AuV3Ba (P4/nmm) by r²SCAN → mean atomic volume 22 Å3/atom
Mg2SrO3 (Immm) by r²SCAN → ρ 4.18 g/cc, E_coh 5.19 eV atom⁻¹
GaCo4Mn2 (Immm) by r²SCAN → ρ 8.55 g/cc, formation energy with respect to competing phases 9 meV per atom, E_coh 4.21 eV atom⁻¹, electronic DOS g(EF) 0.58 per eV per atom
Ta2AlCaO6 (Pmmm) by r2SCANh → calculated lowest direct bandgap 0.97 eV, ρ 7.68 g/cc, formation energy with respect to competing phases 101 meV per atom
SnTi5Te3 (Cm) by PBEsol → ρ 6.63 g/cc, formation energy with respect to competing phases 85 meV per atom, electronic DOS g(EF) 0.93 per eV per atom
Ni18AlO38 (P-3), (0001) surface, no spin by r²SCAN → E_surf 0.0 J/m2
Au4TiLa2O2 (Cmce) by r²SCAN → ρ 10.49 g/cc, formation energy with respect to competing phases 149 meV per atom, E_coh 5.18 eV atom⁻¹, electronic DOS g(EF) 0.16 per eV per atom
ZnSiO3 ilmenite by HSE06 → ΔHf -2.3 eV atom⁻¹; vs lab value: ZnSiO3 (phase not stated): formation enthalpy = -294.6 kcal/mol (298 K)
Ca2MgS3 (P-3m1) by r²SCAN → ΔHf -2.2 eV atom⁻¹
PtAg4Se3 (C2/c) by r2SCAN+rVV10 → ρ 8.91 g/cc, formation energy with respect to competing phases 74 meV per atom, E_coh 3.50 eV atom⁻¹, electronic DOS g(EF) 0.02 per eV per atom
AlFeBaLi2As2P (Pmmn) by r²SCAN → bulk modulus B0 55 GPa
Al4VTi (P4/nmm) by r²SCAN → calculated band gap 0.0 eV
MnBe2O3 (Pna2_1) by r2SCAN+U → ΔHf -2.6 eV atom⁻¹
Be2Co (P6/mmm), spin polarization neglected by r²SCAN → ΔHf -0.2 eV atom⁻¹
AlMo2B3O9 (P321) by r2SCAN+U → elastic shear modulus 98 GPa, E 253 GPa
(001)-oriented FeMnF5 surface (P2_1/c) by r2SCAN+U → E_surf 0.5 J/m2